PBE0-D3(BJ)/SMD//B3LYP-D4 gives water-induced In–As bond scission in aqueous InCl2(H2O)-AsH2 (a molecular model of InAs) (pure-water hydrolysis, 3 explicit water molecules added) (remark: this method missed its lab check; the change with temperature is unreliable; the metal has fewer neighbors than in many solids, so may react far more easily than its film; the metal may hold too few waters; ωB97M-V's barriers on metals are below measured ones) a log10(k_Eyring/s⁻¹) per bond at 80 °C in pure water of 0.3 and a log10(k_Eyring/s⁻¹) per bond at 160 °C in pure water of 0.9.
r2SCAN meta-GGA gives molybdenum substituting for niobium in NbN (niobium nitride) (P-6m2, #187) (chemical potentials bounded by the elemental phases or spontaneous vacancy formation, competing compounds not considered) (remark: not checked against measurements) a heat of solution of bulk molybdenum at the Nb-rich limit of 1.32 eV and a heat of solution of bulk molybdenum at the N-rich limit of -1.34 eV.
rev-vdW-DF2 predicts that cyclo[C(CH(CH3)2)CH2CH2CH(CH3)CH2CH2]* on Ru(10-11) has a total net Bader charge summed over the adsorbate atoms of -0.06 e, a work function shift on adsorption at 1 adsorbate per 1.59 nm² of -0.96 eV and a maximum harmonic vibrational wavenumber of the adsorbate of 3011 1/cm.
r2SCAN meta-GGA gives interstitial chlorine in CuAl2 (copper dialuminide) (I4/mcm, #140) a defect relaxation volume (192-site supercell) of 29.3 Å^3 and a separation between the defect atom and its nearest Al neighbour of 2.36 Å.
r2SCAN meta-GGA gives an O atom (bonded to 2 In and 1 Zn at 1.90 to 2.19 Å) in amorphous indium gallium zinc oxide with an atomic ratio of In:Ga:Zn = 4:2:3 (undefected host, quenched structure no. 3) (remark: such values missed their lab check; a learned potential made the glass) an oxygen-17 quadrupolar coupling C_Q of 3.96 MHz and an asymmetry ηQ of the quadrupole coupling tensor of 0.13.
r2SCAN meta-GGA gives an O atom (bonded to 4 Zn; to 1 In and 3 Zn without the defect; 3.36 Å from the defect) at interstitial H (charge -1; as a hydroxyl; nearest metals Zn at 2.5 Å, In at 2.5 Å, Zn at 2.6 Å, Zn at 2.6 Å and In at 2.7 Å) in amorphous In-Ga-Zn oxide (In:Ga:Zn = 1:1:4) (remark: not checked against measurements; a learned potential made the glass; it may ionize in a larger cell; metals trap two of the electrons, and in HSE06 such forms are almost never as stable as charge +1; includes a lasting rearrangement of the glass; without the cell's charged background, about 0.2 eV higher per unit of positive charge; with the core hole its sign may differ) an O 1s XPS binding energy shift (initial-state approximation) referenced to the mean of all O sites in the defect-free film of -0.24 eV and a defect-induced initial-state shift in the O 1s binding energy of the same atom of -0.01 eV.
optB88-vdW//rev-vdW-DF2 gives the (102) surface plane of NiSi (nickel monosilicide) (Pnma, #62) (outer planes as cut: Ni/Ni/Si/Ni at depths of 0.0/0.6/1.2/1.3 Å, axes: 5.2 × 3.4 × 5.6 Å) (remark: not checked against measurements) a work function Φ of 4.41 eV. Experimentally, NiSi (Pnma) has a work function of 4.84 eV.
optB88-vdW//rev-vdW-DF2 predicts that CH3CH2C on the Al-terminated (100) surface of RuAl (remark: the same calculation in rev-vdW-DF2 missed its lab check) has a formation energy relative to CH4(g) and H2(g) of 3.17 eV.
ωB97M(2)//PBE0-D3(BJ) predicts that the gas-phase reaction [BeMe2]2 → 2 BeMe2 (remark: not checked against measurements) has a dissociation enthalpy at 298 K of 63.6 kJ mol⁻¹.
detailed balance with unit sticking on r²SCAN+rVV10//rev-vdW-DF2 predicts that WCl6 adsorbate on the silicon-terminated (112) face of tetragonal-phase WSi2 (remark: the same calculation in rev-vdW-DF2 missed its lab check on binding energies; some starts fell apart, so it may be short-lived) has a lg(k_des/s⁻¹) at T = 200 °C of -13.6, a lg(k_des/s⁻¹) at T = 300 °C of -8.6 and a lg(k_des/s⁻¹) at T = 400 °C of -5.0.
r²SCAN on HSE06 geometries gives the nitrogen–nitrogen complex (N_O–N_O) in alpha-aluminum oxide (charge +1, spin 1/2, about C1 symmetry, nucleus: Al with 4 O at 1.76 to 2.22 Å and 2 N at 1.86 to 2.05 Å, 2.05 Å from the atom with the most spin) an integrated spin magnetization in the atom's Voronoi volume of 0.022 electrons.
ωB97M-V//ωB97X-D3(BJ) gives gaseous SO2H2 (name: dihydridodioxosulfur) (remark: the ion is at best metastable; a dipole-bound anion wouldn't show in this basis) an adiabatic electron affinity EA_ad of -0.08 eV.
PBE0-D3(BJ)//ωB97X-D3(BJ) predicts that gaseous EtCp (name: ethylcyclopentadienyl radical) (remark: not checked against measurements) has an IP_vert of 7.88 eV, an electron affinity (vertical) of 1.36 eV and a vertical detachment energy (VDE) of the anion of 1.82 eV.
vdW-DF2 gives atomic H adsorbed on bare tetragonal W2N(001), of the β-Mo2N type (adsorbate density 0.68 nm^-2) (remark: the surface is metastable, as it has a lower form) a closest bonding distance of adsorbate H to surface W of 1.75 Å.
optB88-vdW//rev-vdW-DF2 predicts that the reaction hfac* + O* → CF3C(O)CC(CF3)O* + OH* on Ir(111) (hfac: hexafluoroacetylacetonate) (remark: not checked against measurements) has a ΔE of reaction with adsorbates at infinite separation of 0.16 eV.
rev-vdW-DF2 gives (CH3)3CN adlayer on Si-terminated Mo5Si3(110) (supercell area of 1.68 nm²) an electron work function at a surface coverage of 4.2 nm⁻² of 3.06 eV and a q_Bader per adsorbate (average, 4.2 nm⁻²) of -1.38 e.
detailed balance with unit sticking on RPBE//rev-vdW-DF2 predicts that CH3CHNCH3 on Si-terminated RhSi(011) in the MnP structure, indexed with b < a < c (remark: the same calculation in rev-vdW-DF2 missed its lab check on binding energies) has a lg(k_des/s⁻¹) at T = 200 °C of 11.3, a lg(k_des/s⁻¹) at T = 300 °C of 12.2 and a lg(k_des/s⁻¹) at T = 400 °C of 12.9.
DFT (PBEsol) predicts that an ordered alloy formed by replacing 1 out of every 8 Ga atoms with Mg in GaAs (gallium arsenide) (F-43m, #216) (neutral Ga7MgAs8 supercell, space group F-43m) has an average lattice parameter a referred to the host unit cell of 5.699 Å.
r²SCAN ΔSCF on r²SCAN+rVV10 geometries gives an F atom (bonded to C; one of 6 alike) of intact adsorbed hexafluoroacetylacetone (enol) on bare TiN(100) (coverage 0.86 per nm²) (remark: not checked against measurements; at best metastable, as a reacted form is lower) a core-level F 1s binding-energy shift (relative to F bonded to C in gaseous Hhfac, 1.34 Å from its heavy neighbour, after adding the adsorbate-free surface's work function) of -3.67 eV, an initial-state part of the F 1s shift (relative to F bonded to C in gaseous Hhfac, 1.34 Å from its heavy neighbour, after adding the adsorbate-free surface's work function) of -1.75 eV and a final-state (screening) part of the F 1s shift (relative to F bonded to C in gaseous Hhfac, 1.34 Å from its heavy neighbour, after adding the adsorbate-free surface's work function) of -1.92 eV.
r²SCAN on r²SCAN+rVV10 geometries predicts that the reaction P=O + H2O → P(OH)-OH of one molecule with one P=O bond in borophosphosilicate glass with a 3:2:14 molar ratio of boron to phosphorus to silicon (model composition Si28B6P4O75) (site-averaged over 3 representative bonds) (remark: barely checked against measurements; the glass is a bond-switching model; probably about 0.2 eV too low, to judge by coupled cluster on molecules; at some sites it includes the molecule's move from another atom, where it may react more easily) has an activation barrier ΔE‡ referenced to the molecule's most stable precursor state at the bond of 1.58 eV.
HSE06 (partly with r²SCAN force constants) + T-matrix and Boltzmann transport gives cobalt substituting for gallium in GaP (gallium phosphide) (net charge: -1, unpaired electrons: 3, free-carrier scattering omitted) (remark: the same calculation in r2SCAN missed its lab check on dopants that give free carriers; the defect's scattering is probably a little low; leaves out scattering by the defect's spin or reorientation; the change in the bonds probably reaches beyond the atoms calculated) a lattice contribution to the thermal conductivity at 300 K with 1 × 10¹⁷ defects per cm³ of 114 W/mK, a lattice thermal conductivity κL (300 K, 1e18 defects/cm³) of 114 W/mK, a κL at 300 K with 1 × 10¹⁹ defects/cm³ of 111 W/mK, a lattice thermal conductivity at 300 K for a defect concentration of 1 × 10²⁰ cm⁻³ of 90.9 W/mK and a κph (T = 300 K, n_def = 1 × 10²¹ cm⁻³) of 44.6 W/mK.
B3LYP-D4/C-PCM predicts that the second transition state in the aqueous oxidation of the Ge-Ge bond of Ge(OH)3-GeH3 (a cluster model of germanium) by H2O2 (3 further explicit waters, etchant at 1 mol/L, multistep oxidation; at this point: Ge-O forms, Ge-Ge breaks and O-O breaks) has a Ge–Ge distance to the leaving group of 2.548 Å and an imaginary-mode frequency νi (magnitude) of 472 1/cm.
r²SCAN+rVV10 predicts that the etch step (*Si)2(*SiH)GeH + HCl(g) → (*Si)2GeHCl + *SiH2 (HCl breaking the Ge-Si dimer bond; Ge in place of the reacting Si atom) on H-terminated Si(100)-(2×1), one H per dimer atom (1.18 nm² supercell) has a ZPE correction to the adsorption energy before reaction of 0.03 eV and a difference in zero-point vibrational energy between the product and the separated reactants of 0.06 eV.
ωB97X-D3(BJ) gives gaseous Mo(NtBu)2(NMe2)⁻ (singlet, anion of: bis(tert-butylimido)(dimethylamido)molybdenum) a Hirshfeld charge of the molybdenum atom of 0.35 e, a Hirshfeld charge on each tert-butylimido ligand of -0.52 e and a Hirshfeld (stockholder) charge on the dimethylamido moiety of -0.32 e.